Task: estimate the vdW-DF-cx result for Fe3Al (space group I4/mmm).
Answer: net magnetic moment μ 1.4 Bohr magnetons per atom
Measurements on Fe3Al (Fm-3m) find a saturation moment per atom of 1.3 μB.